At the HSE06 level, lithium replacing aluminum neighboring scandium replacing aluminum in wurtzite AlN (P6$_3$mc) (charge -1, spin 1/2, about Cs symmetry, nucleus: N with 3 Al at 1.84 to 1.89 Å, 1 Li at 1.98 Å and 1 Sc at 2.78 Å, 3.35 Å from the atom with the most spin) shows an isotropic hyperfine parameter A$_{iso}$ of ¹⁴N of 2.39 MHz, an axial part b of the ¹⁴N hyperfine interaction (A∥ = a$_{iso}$ + 2b) of 1.38 MHz, a ¹⁴N quadrupole coupling constant e²qQ/h of 1.03 MHz, an EFG asymmetry (V$_{xx}$ − V$_{yy}$)/V$_{zz}$ of 0.82, a N↑ − N↓ in the atom's Voronoi cell of 0.025 electrons and a l = 0 projected spin population in the atom's PAW sphere of 0.001 electrons.

According to DD-PBE0 on HSE06 geometries, Ca on Ga's site next to F on N's site in wurtzite GaN (P63mc) (charge 0, spin 1/2, about C1 symmetry, nucleus: N with 4 Ga at 1.93 to 1.96 Å, 1.96 Å from the atom with the most spin, the higher in isotropic coupling's size of 2 such) (remark: this charge is never the stable one) has an isotropic hyperfine parameter A$_{iso}$ of ¹⁴N of 40.0 MHz, an axial part b of the ¹⁴N hyperfine interaction (A∥ = a$_{iso}$ + 2b) of 4.23 MHz, a ¹⁴N quadrupole coupling constant e²qQ/h of 0.14 MHz and a N↑ − N↓ in the atom's Voronoi cell of 0.094 electrons.